Computed values

vdW-DF2 predicts that trifluoroacetylacetone (enol) adsorbed on bare NiSi(010), in the setting Pnma, whose b is the shortest axis (coverage 0.89 per nm², intact) (remark: the thin slab distorts; the surface is metastable, as it has a lower form) has a closest bonding distance of adsorbate O to surface Si of 1.71 angstrom. rev-vdW-DF2 gives adsorbed OH on tetragonal MoSi2(112) (Si termination, 12.1 O/nm² preadsorbed) (1.24 nm² cell) (remark: the surface itself rearranges; the layer rearranges into a higher form than its reference, and a lower one may exist; the layer has a lower arrangement that the search missed; may include a further rebuilding of the surface) a shortest interfacial O–Si bond, adsorbate O to surface Si of 1.63 angstrom and an O–H bond distance in the adsorbate of 0.97 angstrom. RPBE predicts that MeOH adsorbed on bare CoSi2(111), ending in a Si-Co-Si trilayer (coverage 0.91 per nm², intact) has a closest bonding distance of adsorbate O to surface Si of 2.10 angstrom. r²SCAN+rVV10 predicts that atomic O adsorbed on α-cristobalite SiO2(101) with 2.4 OSiMe3 and 2.4 OH per nm² (coverage 0.61 per nm²) (remark: distant slab atoms move, so it may depend on the cell's size; one of several forms of this termination; at best metastable, as a reacted form is lower in r2SCAN+rVV10; a bond of the surface opens) has a closest bonding distance of adsorbate O to surface Si of 1.68 angstrom, a shortest bond from adsorbate O to surface O of 1.49 angstrom and a shortest H-bond distance r(H···O), surface-donated of 2.25 angstrom.